First-principles data

According to PBEsol, PtSbSe in #156 (remark: without LO-TO splitting) has a highest optical phonon frequency at Γ of 179 1/cm.
According to r2SCAN, a neutral Kr interstitial (Kr_{i}) in Ca6InO8 in #225 (30-atom host supercell) has a N(E) within ~0.4 eV of E_F of 0.308 states/eV per atom.
At the HSE06 level, a (10-10) film of Y3Sb2Te (about 11 Å thick ({211} on the underlying cubic axes)) shows a vacuum work function of 3.90 eV.
At the PBEsol level, a (100) slab of Hf2WSi2 in #127 (9.9 Å thick layer) shows a γ_surf of 2.81 J m-2.
According to r2SCAN+rVV10, a nanosheet of As2OS2 in #1 (1-layer) has a cleaving energy of 0.31 J m-2.
According to HSE06, a (010) slab of Fr2Tl3I5 in #12 (10.1 Å thick layer) has an ionization potential of 5.31 eV.
At the PBEsol level, a neutral vacancy on the Ge sublattice (V_{Ge}) (site 1 of 2) in LuGe2TaO8 in #82 (24-atom cell, chemical potentials of the pure elements) shows a defect formation enthalpy ΔH_f of 10.30 eV.
According to PBEsol, a nanosheet of ScBi2SbSe6 (remark: doubtful) has an electron affinity χ of 4.88 eV.
According to AM05, the (10-10) surface of Ti3Pd3Ge2Si in P-62m (22.6 Å film) has a N(E) within ~0.2 eV of E_F of 0.681 states/eV per atom.
At the r2SCAN level, LaIr2CoAl4 in #166 shows a lattice parameter a of 4.171 Å and a unit-cell parameter c of 26.94 Å.
At the PBEsol level, Na substituting for Ba (site 2 of 2) in Ba3HfSn2O9 in P-3m1 (1 in 9) shows a largest local magnetic moment (spin contribution) of 0.045 μ_B.
According to r2SCAN, TiNi3 in #194 has a N(E) within ~0.4 eV of E_F of 0.384 states/eV per atom.
According to r2SCAN, neutral In on the Rh site (In_{Rh}) in YRhPdIn in #216 (32-atom host supercell) has a mean outward displacement of first-shell atoms from the defect site of 0.093 Å and a largest displacement of a host atom of 0.109 Å.
At the LDA level, a (010) slab of CsTlTeSe2 in #12 (8.1 Å thick layer) shows an ionization potential of 4.04 eV.
According to r2SCAN, neutral Si on the Rh site (Si_{Rh}) in SrRh4Si3 in #123 (32-atom host supercell) has a N(E) within ~0.4 eV of E_F of 0.354 states/eV per atom.
At the r2SCAN+rVV10 level, a substitutional vanadium impurity at the Mn site in ordered Zr0.5Ti1.5Mn in #123 (site fraction 1/8) shows a N(E) within ~0.4 eV of E_F of 0.981 states/eV per atom, an electron spin polarization in an energy window around E_F of -27.65 %, a net magnetic moment of the simulation cell (spin only) of 4.563 μ_B and a largest local magnetic moment (spin contribution) of 2.426 μ_B.
According to r2SCAN+SOC, a neutral Pd vacancy (10-fold site) in Ca3Pd4Bi2 in C2/m (36-atom cell) has a N(E) within ~0.4 eV of E_F of 0.347 states/eV per atom.
According to PBEsol, Cr2Al3 in #213 has a minimum optical phonon frequency ω_min at the Γ point (imaginary modes negative) of 149.2 1/cm.
According to r2SCAN, a neutral Zr vacancy (site 1 of 2) in Zr4InC2S in P-6m2 (32-atom cell, from the pure elements) has a defect formation enthalpy ΔH_f of 4.67 eV.
At the r2SCAN level, a (010) slab of Sr2Sc2O5 in #12 (4.1 Å thick layer) shows a γ_surf of 1.06 J m-2.
According to HSEsol, KRbCdCl2Br2 in #63 (remark: doubtful: it includes the strain energy of another functional's geometry) has a ΔE_mix vs. I4/mmm Rb2CdCl2Br2 and I4/mmm K2CdCl2Br2 of 1.046 meV atom⁻¹.
According to r2SCAN+SOC, a neutral vacancy on the Mg sublattice (V_{Mg}) (next to 3 In, 1 Ir, 4 Mg and 3 Pd) in Mg4IrPdIn2 in #187 (32-atom cell, chemical potentials of the pure elements) (remark: doubtful: it includes the strain energy of another functional's geometry) has a defect formation enthalpy ΔH_f of 0.79 eV.
At the HSE12s level, In3GaN4 in R-3m shows a computed maximum gap around the Fermi energy of 1.479 eV and a computed HOMO-LUMO gap of 1.479 eV.
According to PBEsol, the (100) surface of HgZn2S2Te in Imm2 (8.0 Å film) has a γ_surf of 0.27 J m-2.